We ran DFT-HSE06 on BaZn₂Sb₂ (barium zinc antimonide) in #139 and found that its density of states N(E) averaged over approximately E_F ± 0.4 eV is 0.090 states/eV per atom.
When V_Pt⁰ (site 2 of 3) in La₂Pt₄InSi₃ (lanthanum platinum indium silicide) in #115 (periodic cell with 30 atoms) is calculated with DFT-HSE06, the density of states N(E) averaged over approximately E_F ± 0.4 eV is 0.389 states/eV per atom.
We ran DFT-r2SCAN on Zn_Al (next to 3 Al, 1 Hf and 12 Mn) in HfMn₈Al₃ intermetallic in #156 (1 out of 9) (remark: doubtful: the cells may be in different spin or electronic states, so their differences needn't come from the stated change) and found that its density of states N(E) averaged over approximately E_F ± 0.4 eV is 0.775 states/eV per atom, its spin polarisation in the vicinity of the Fermi level is -14.72 %, its total magnetic moment per cell is 21.1 Bohr magnetons and its largest local magnetic moment (spin contribution) is 3.345 Bohr magnetons.
When F_C in Ti₃C₂As in #194 (1 out of 16) is calculated with DFT-HSE06, the density of states N(E) averaged over approximately E_F ± 0.4 eV is 0.320 states/eV per atom.